Calculated properties

compound & space group & case & method & remark & result \\
\hline
Cu9GeHg2 & P4/mmm & - & HSE06 & - & density of states within about 0.4 eV of the Fermi level 0.211 states/eV per atom \\
ordered Hg0.25Zn0.75S & P3m1 & (0001) in-plane biaxial strain of +2% & r²SCAN & - & hole mass (harmonic mean over directions) 0.470 m_e; energy relative to the unstrained cell 6.535 meV/atom; mean in-plane stress, positive in tension 2.429 GPa \\
Hf3NbC2Si2 & P-6m2 & - & PET-MAD-S 1.6 (machine-learned potential) & - & volume 15 Å³/atom \\
ReAl & Pm-3m & - & PBEsol & - & density of states within about 0.2 eV of the Fermi level 1.028 states/eV per atom; mean Fermi velocity 5.691 10⁵ m/s \\
BrCl3CuFe & P1 & - & PET-OMat-S (machine-learned potential) & - & formation energy -0.8 eV/atom \\
Ag5In2Sn2 & P-3m1 & P = 0.5 GPa & PBEsol & doubtful: the average over energy may be far from the value at the Fermi level itself, and can even change the other way & density of states within about 0.2 eV of the Fermi level 0.279 states/eV per atom \\
C4H7I2NTe2 & Cc & under uniaxial strain of +3.6% in the [001] direction & HSE06 & - & mean transverse strain -0.257 % \\
NiRuZr4 & P4/mmm & - & WC & - & density of states within about 0.2 eV of the Fermi level 0.959 states/eV per atom \\
Y2Pt4CdGa & P-3m1 & - & HSE06 & - & density of states within about 0.2 eV of the Fermi level 0.352 states/eV per atom \\
TlInAl2Po4 & P4/mcc & - & r²SCAN & doubtful: the gap is so narrow that the bands may be inverted & mean electron effective mass 0.32 m_e \\
ordered HfCo2Mg0.5Zn0.5 & Amm2 & - & PET-OMat-S (machine-learned potential) & without LO-TO splitting & highest zone-center phonon frequency 338 cm-1 \\
FeNi6Ge & P4/mmm & -0.8% uniaxial strain along [001] & PBEsol & - & mean transverse strain 0.301 % \\
F6Li2Pb & P321 & - & HSE06 & doubtful & hole mass (harmonic mean over directions) 5.085 m_e \\
Mo4Nb2Ta3 & P-3m1 & - & TM & doubtful: it includes the strain energy of another functional's geometry & formation energy -0.1 eV/atom \\
Cs2KWBrCl5 & I4mm & - & PBEsol & - & formation energy -1.4 eV/atom \\
CMo2 & Pnma & - & PET-OMat-S (machine-learned potential) & - & volume 13 Å³/atom \\
C6H2F4O2 & P21/c & (010) in-plane biaxial strain of +3% & rVV10 & - & volume 11 Å³/atom \\
Ir5Ni & Cmmm & - & SevenNet-0 (machine-learned potential) & - & shear modulus (Hill average) 68.23 GPa; Young's modulus (Hill average) 191.0 GPa; Poisson's ratio (Hill average) 0.400; longitudinal speed of sound in a polycrystal 4.506 km/s; transverse speed of sound in a polycrystal 1.841 km/s; elastic Debye temperature 257.3 K \\
CmCl3 & P63/m & +2.4% shear strain between [11-20] and [1-100] & PBEsol+U & - & net magnetic moment 1.8 μB/atom \\
BiMnO3 & Pm-3m & - & r²SCAN & - & formation energy -1.5 eV/atom \\
Cl6KNaU & Cm & - & PBEsol+SOC & - & net magnetic moment 0.2 μB/atom \\
Mg2CdSe2Te & Cmc21 & - & PET-MAD-S 1.6 (machine-learned potential) & - & lowest optical phonon at the zone centre (negative if imaginary) 41.83 cm⁻¹ \\
Ba2MnAl2O6 & R-3m & - & SevenNet-l3i5 (machine-learned potential) & - & lowest optical phonon at the zone centre (negative if imaginary) -102.3 cm⁻¹ \\
Sc4PAsBi2 & Imma & C2/m order with 62% unlike pairs & PET-MAD-S 1.6 (machine-learned potential) & - & shear modulus (Hill average) 45.48 GPa; Young's modulus (Hill average) 112.9 GPa; highest zone-centre vibration of the computed cell 292.7 cm⁻¹; energy relative to the P2/m order with 46% unlike pairs 52.08 meV/atom; Poisson's ratio (Hill average) 0.241; longitudinal speed of sound in a polycrystal 4.596 km/s \\